Computed values

According to LAK on r²SCAN geometries, a Ga atom (bonded to 4 O; to 5 O without the defect; 2.52 Å from the defect) at an O vacancy (charge +2; the missing O was bonded to 2 In, 1 Ga and 1 Zn; nearest metals In at 2.3 Å, In at 2.5 Å, Ga at 2.5 Å, Zn at 2.5 Å and In at 3.3 Å) in amorphous In-Ga-Zn oxide (In:Ga:Zn = 1:2:1) (remark: such values missed their lab check; a learned potential made the glass) has a quadrupole coupling C_Q of ⁷¹Ga of 13.6 MHz.

At the r²SCAN with a full core hole level, an O atom (neighbours Ga at 1.88 Å (which has 4 O), Ga at 1.88 Å (4 O), Ga at 1.94 Å (4 O); 2.22 Å from the defect) at an O vacancy (charge +2; the missing O was bonded to 2 In and 2 Ga; nearest metals Ga at 1.7 Å, Ga at 2.2 Å, In at 2.5 Å, In at 2.9 Å and Ga at 3.1 Å) in indium gallium oxide (amorphous, 1 In per 5 Ga) (broadened by 1 eV, energy scale aligned to the experimental peak of ZnO) (remark: such values missed their lab check; a learned potential made the glass; includes a lasting rearrangement of the glass) shows an onset of the O K-edge absorption (where the cross-section reaches 0.25 Mb) of 533.18 eV, a centroid of the O K-edge absorption (over 528 to 548 eV) of 538.65 eV, a peak energy of the O K-edge absorption (1st of 2 peaks) of 535.0 eV and a peak energy of the O K-edge absorption (2nd of 2 peaks) of 544.1 eV.

At the DFT-PBEsol level, the band of the antisymmetric Hf-O stretch of OH bonded to two Hf (one mode per cell) at the reacting site after the step O-H* + O-MoO2Cl* → (O)2MoO2* + HCl (earlier: MoO2Cl2 binds at O-H and loses Cl as HCl) on hydroxylated m-HfO₂(001) with 7.6 bridging OH/nm² (A_cell = 1.1 nm²) (remark: not checked against measurements; the product may have lower forms; less sure, as it couples to atoms that were held; rough, from few k-points) shows an infrared intensity (per cell, summed over both in-plane directions) of 190 km/mol.

At the rev-vdW-DF2 level, HCHO_ads → HCO_ads + H_ads on aluminum-terminated NiAl(100) (remark: this method missed its lab check) shows an activation barrier from the adsorbed reactant of 0.78 eV and an energy of the transition state relative to the gas-phase reactant of -1.94 eV.

At the LAK on r²SCAN geometries level, an In atom (bonded to 5 O; to 6 O without the defect; 2.47 Å from the defect) at an O vacancy holding one H (charge +1; as H on metal; the missing O was bonded to 3 In and 1 Ga; nearest metals In at 2.1 Å, Ga at 2.2 Å, In at 2.2 Å, In at 2.5 Å and In at 3.4 Å) in indium gallium oxide (amorphous, 3 In per 1 Ga) (remark: such values missed their lab check, which had only other elements; a learned potential made the glass) shows a quadrupole coupling C_Q of ¹¹⁵In of -248 MHz.

At the HSE06-D3(BJ)//r²SCAN+rVV10 level, the reaction Al* + F* + NH3(g) → Al(NH2)* + HF(g) at a top Al atom (originally bonded to 3 O and 3 F) on surface-fluorinated α-Al₂O₃(0001), 15.3 F nm⁻² (A = 1.37 nm² per surface cell) (remark: not checked against measurements) shows a reaction energy of the ligand's uptake of 0.63 eV.

According to HSE06-D3(BJ) on r²SCAN+rVV10 geometries, a parallel bilayer of GaSe midway between AbbA BccB and AbbA CaaC stacking (at -2% biaxial strain, sites lettered from the bottom, anions in capitals) (remark: not checked against measurements; sensitive to the layer spacing, which this method didn't relax) has an energy relative to AbbA BccB stacking of 19.22 meV per unit cell.

According to DFT (r2SCAN), substitutional hydrogen on an oxygen site, H_O, in amorphous indium aluminum zinc oxide (In:Al:Zn = 3:1:2) (charge 0, H coordinated by 2 Al (1.62 Å, 1.87 Å), nearest-neighbour O of H at 2.42 Å) (remark: a learned potential made the glass) has a Bader charge of H of -0.81 e.

According to hybrid DFT (HSE06), the Zr_Al–Hᵢ complex in 2H-aluminum nitride (charge +1, spin 1/2, about Cs symmetry, nucleus: Al with 4 N at 1.88 to 1.90 Å, 3.92 Å from the atom with the most spin, mean of 2 alike) (remark: this charge is never the stable one; the isotropic part lacks core polarization) has an isotropic ²⁷Al hyperfine coupling a of 25.2 MHz and an axial ²⁷Al hyperfine coupling b (A∥ = a + 2b) of 3.17 MHz.

According to hybrid DFT (HSE06), a Si vacancy with added 3 H near the interface of nitrided SiO2 on 4H-SiC(11-20) (interface 1, 2.2 Å inside the 4H-SiC) (remark: one site in one model; the defect moves or rebonds away from this site; its depth differs with its charge) has a net spin moment (charge state +2) of 1 μB and a largest Hirshfeld spin of one atom, on C (charge state +2) of 0.50 μB.

According to transition-state theory with Eckart tunneling on PBE0-D3(BJ)//ωB97X-D3(BJ), the gas-phase oxidative addition WCp2 + CH4 → WH(CH3)Cp2 (remark: the same calculation in ωB97M-V missed its lab check on rates; needs a change of spin, so may be far slower; may be far slower at low pressure; a path in another spin may be far faster; strong spin-orbit coupling is left out) has a log10 of the rate constant in cm³ molecule⁻¹ s⁻¹ (100 °C, triplet path, high-pressure limit) of -35.1, a log10 of the rate constant in cm³ molecule⁻¹ s⁻¹ (200 °C, triplet path, high-pressure limit) of -30.2, a log10 of the rate constant in cm³ molecule⁻¹ s⁻¹ (300 °C, triplet path, high-pressure limit) of -27.0 and a log10 of the rate constant in cm³ molecule⁻¹ s⁻¹ (400 °C, triplet path, high-pressure limit) of -24.6.

According to G0W0@r²SCAN + r²SCAN relaxation energies, a Ge_P center in ordered Ga₀.₇₅Al₀.₂₅P (P4̄3m, No. 215) (ordered phase of the alloy) (remark: not converged with the cell's size; not checked against measurements) has a transition level above valence band (0/-1) of 0.56 eV.

At the ωB97M-V/C-PCM//B3LYP-D4 level, aqueous oxidation of an edge Si(OH)₂-Si linkage in an H-terminated 10-atom Si cluster that represents the (100) surface, by H₂O₂ in the presence of the F⁻ ion (3 extra explicit water molecules, etchant 1 M with components pre-complexed, non-lowest alternative, multi-step oxidation) (remark: this method missed its lab check) shows a Gibbs energy barrier at 25 °C (largest rise from the reactants or any minimum reached first) of 58.9 kJ/mol.

According to rev-vdW-DF2, the band of the rock of CH3 bonded to three Ru (the higher in wavenumber of 2 such; one mode per cell) at the reacting site after the step AlMe2(OiPr) → AlMe(OiPr)* + Me* on clean (0001) surface of ruthenium (A_cell = 1.0 nm²) (remark: such values missed their lab check in r2SCAN+rVV10; the product may have lower forms) has a harmonic wavenumber of 489 cm-1.

At the HSE06 on r²SCAN geometries level, an O atom (bonded to 4 In; to 3 In without the defect; 3.18 Å from the defect) at an O vacancy (charge 0; the missing O was bonded to 2 In and 1 Ga; nearest metals Ga at 1.5 Å, In at 1.6 Å, In at 2.3 Å, In at 3.2 Å and In at 3.5 Å) in amorphous oxide with a metal composition of In:Ga:Zn = 10:1:1 (remark: such values missed their lab check; a learned potential made the glass) shows a quadrupole coupling C_Q of ¹⁷O of 2.34 MHz.

According to r²SCAN+rVV10, an N atom (in CuH3N2; bonded to 2 H and N; donating an H bond to O) of the adsorbed product of the step O-Cu(hfac)* + N2H4 → O-Cu(NHNH2)* + Hhfac (earlier: Cu(hfac)2 binds at O-H and loses hfac as Hhfac) on α-cristobalite SiO2(101) with 4.9 single silanols per nm² (coverage 0.61 per nm²) (remark: the product may have lower forms) has a shortest bond length N-H of 1.01 Å, a longest bond length N-H of 1.02 Å, a bond length N-N of 1.34 Å, a hydrogen-bond length from H to its acceptor (donated to O) of 2.09 Å and a height above the adsorbate-free surface's top heavy atom of 1.4 Å.

According to DFT (r2SCAN), a Ga atom (bonded to 4 O; 2.39 Å from the defect) at an O vacancy holding two H (charge +2; as one H on metal and a hydroxyl; the missing O was bonded to 2 Ga and 1 Zn; nearest metals Ga at 1.8 Å, Ga at 2.1 Å, Zn at 2.5 Å, Ga at 2.9 Å and Ga at 3.1 Å) in amorphous Ga-Zn oxide (Ga:Zn = 5:1) (remark: such values missed their lab check; a learned potential made the glass) has a quadrupole coupling C_Q of ⁷¹Ga of 15.6 MHz and a field-gradient asymmetry η of 0.87.

At the HSE06 ΔSCF on r²SCAN+rVV10 geometries level, a Cl atom (in Cl3Zr; bonded to Zr; one of 3 alike) of reacted ZrCl4 (split into Cl3HOZr (with OH from the slab, on O) and Cl (on Ge)) on Ge(100)-2×1 surface saturated with H–Ge–Ge–OH dimers, all oriented the same way within a row (surface concentration Γ = 0.78 nm⁻²) (remark: its lab check passed, but had no case like this; other products may be lower) shows a core-level Cl 2p3/2 binding energy (from the vacuum level of the adsorbate-free surface, calibrated to one measured line) of 203.57 eV.

According to DFT (r2SCAN), the Ti-F pair (Ti on Mo's site and F off-centre on a vacant Mo site) in Mo (Im-3m) (108-site supercell, 2.06 Å apart, on lattice sites 3.15 Å apart, sharing 4 host neighbours, F beside 4 Mo) (remark: this method missed its lab check on indium's pairs in Cu and Ag; may include binding to the vacancy beside F) has a binding energy (positive if they attract) of 0.363 eV.

According to PW6B95-D3(BJ)//ωB97X-D3(BJ), the SiF₃ + GeH₃F abstraction channel of the gas-phase SiF₄ + GeH₃ reaction has a reaction enthalpy at 298 K of 144.8 kJ/mol.

At the r²SCAN with semicore states level, an O atom (bonded to 2 In and 2 Zn at 1.96 to 2.19 Å) in amorphous In-Ga-Zn oxide (In:Ga:Zn = 5:1:6) (defect-free, quenched sample 5) (remark: such values missed their lab check; a learned potential made the glass) shows a quadrupole coupling C_Q of ¹⁷O of -1.39 MHz.

At the ωB97X-D3(BJ) level, the transition state of the gas-phase ligand exchange Hf(N(CH3)2)3Cp + Si2H6 → HfH(N(CH3)2)2Cp + CH3N(CH3)SiH2SiH3 (singlet pathway) shows a magnitude of the imaginary frequency of 103 cm-1, a Hf-Si distance (additional bond between the two reactants) of 3.32 Å, a Hf-Si Mayer bond order (additional bond between the two reactants) of 0.13 and a total Hirshfeld charge on the first reactant's atoms of 0.11 e.

According to LAK on r²SCAN geometries, a Zn atom (bonded to 4 O at 1.94 to 2.06 Å) in gallium zinc oxide (amorphous, 1 Ga per 5 Zn) (quenched, defect-free, sample ID 7) (remark: such values missed their lab check; a learned potential made the glass) has a quadrupole coupling C_Q of ⁶⁷Zn of -15.3 MHz.

According to hybrid DFT (HSE06), interstitial H near the orthorhombic Hf₀.₅Zr₀.₅O₂(100)/amorphous Al₂O₃ interface (0.2 Å into the orthorhombic Hf0.5Zr0.5O2 from interface 2, bonded to 1 O at charge +1, bonded to 1 Al at charge -1, Fermi level at the VBM of orthorhombic Hf0.5Zr0.5O2, against H2 molecules) (remark: one site in one model; its depth differs with its charge; not checked against measurements) has a formation energy (charge -1) of 4.61 eV.

At the PBEsol + non-self-consistent spin-orbit coupling on rescaled r²SCAN geometries level, a free-standing 3.66 nm thick (001) film of Al3Zr (I4/mmm) (D023 structure, 25 atomic layers, both faces Al-terminated and cut 2.14 Å above the next Al/Zr layer, 300 K, current along [010]) (remark: not checked against measurements) shows a ballistic conductance per width of 21.1 G₀/nm, a ballistic conductance per cross-sectional area of 0.448 ×10¹⁵ S/m², a ratio to the bulk's ballistic conductance per area of 1.02 and a ratio to the bulk's conductivity (at the same constant relaxation time) of 0.943.

According to LDA on r²SCAN+rVV10 geometries, a shorted capacitor of polar (Pca21) ZrO2 (001) between Mo(110) electrodes (8 cation planes thick, bcc Mo strained to fit the film, abrupt single-domain model, polarization counted from cubic fluorite, with 1/2 F added for each outermost cation at its top interface, polarized away from the top interface) (remark: not checked against measurements) has an out-of-plane electric field in the film (negative if it opposes the polarization) of -0.2 MV/cm.

According to RPBE//r²SCAN+rVV10, the ligand transfer F* + Al(C2H5)3 → C2H5* + AlF(C2H5)2, which hands C2H5 to a top Mg atom (originally bonded to 5 F) on (110)-oriented MgF₂ surface (A = 1.58 nm² per surface cell) (remark: not checked against measurements) has an adsorption energy before reaction (negative if bound) of 0.13 eV, a reaction energy (from the separated reactants to the separated products) of 1.95 eV, a reaction energy (from the separated reactants to the adsorbed products, before desorption) of 0.91 eV, a desorption energy of the gaseous product of 1.04 eV and a reaction energy (from the separated reactants to the separated products, in the surface's lowest form found) of 1.68 eV.

According to PBEsol on rescaled r²SCAN geometries, migration of the Ar interstitial in tantalum nitride (TaN) (P6̄2m, No. 189) (the diffusing argon pushes a host nitrogen atom off its site and takes its place along the way) (remark: not checked against measurements; the small cell strains the interstitial, raising its energy; the small cell strains the saddle, raising its energy; a lower path may have been missed) has a migration barrier for diffusion in three dimensions (without zero-point energy) of 3.57 eV and a migration barrier for diffusion in three dimensions (with zero-point energy from r2SCAN) of 3.56 eV.

According to rev-vdW-DF2, NH₂* + O* -> NH* + OH* on Ir (100) (remark: this method missed its lab check; a lower minimum lies just before the saddle) has an activation barrier from the separately adsorbed reactants of 0.30 eV.

At the ωB97M-V/SMD//B3LYP-D4 with no outer waters level, aqueous [ScCl2(OH)(H2O)3] (distorted octahedral, singlet) shows a lowest Wiberg bond order from Sc to Cl of 0.70, a highest Wiberg bond order from Sc to Cl of 0.72, a Wiberg bond order from Sc to hydroxide of 0.84, a lowest Wiberg bond order from Sc to water of 0.27 and a highest Wiberg bond order from Sc to water of 0.29.

According to B2GP-PLYP-D3(BJ)//ωB97X-D3(BJ), the gas-phase dissociation TiH(vinyl)3 → TiH(vinyl)2 + C2H3 (remark: not checked against measurements) has a bond dissociation energy at 0 K of 2.98 eV.

At the r²SCAN + T-matrix and Boltzmann transport level, a Co_In center in zinc-blende indium arsenide (charge state -1, 3 unpaired electrons, free-carrier scattering neglected, defect concentration 1 × 10²⁰ cm⁻³) (remark: this method missed its lab check on dopants that give free carriers; the defect's scattering is probably a little low; leaves out scattering by the defect's spin or reorientation; the host's gap nearly or wholly closes in this functional) shows a mean phonon-defect scattering rate (0.5 THz) of 0.045 ns⁻¹, a mean phonon-defect scattering rate (1 THz) of 1.3 ns⁻¹, a mean phonon-defect scattering rate (1.5 THz) of 17 ns⁻¹ and a mean phonon-defect scattering rate (2 THz) of 59 ns⁻¹.